[r2SCAN] MoFe2Al in Fm-3m (remark: doubtful: the cell isn't fully relaxed): N(E) within ~0.2 eV of EF = 1.060 states/eV per atom, average band velocity magnitude at EF = 2.537 10⁵ m/s, spin polarization near EF = -22.56 %, highest spin magnetic moment among all atomic sites = 1.754 μ_B
[PBE] CdPbTe₂ in #156, keeping the CdHgTe₂ lattice: calculated bandgap energy = 0.00 eV
[PBE] LaScHf2O7 in C2, +0.8% uniaxial strain along [010]: calculated smallest direct gap = 4.625 eV
[SCAN] ZrTi₃Si₈ in #38 (remark: doubtful: the average over energy may be far from the value at the Fermi level itself, and can even change the other way): N(E) within ~0.4 eV of EF = 0.265 states/eV per atom